Calculated properties

According to r2SCAN+rVV10, non-crystalline SiC$_{0.176}$ (2.244 g/cc) (remark: a learned potential made the glass) has a modulus of elasticity of 117 GPa, a bond length (mean) of 2.252 angstrom, a ΔE$_{f}$ of 0.294 eV/atom and a pressure (−Tr(σ)/3) of -4.6 GPa.

At the r2SCAN+rVV10 level, a-SiCN (atomic ratio Si:C:N = 59:21:20, ρ = 2.661 g/cm³) (remark: a learned potential made the glass) shows a modulus of elasticity of 200 GPa, a bond length (mean) of 1.978 angstrom, a ΔE$_{f}$ of -0.177 eV/atom and a pressure (−Tr(σ)/3) of -4.4 GPa.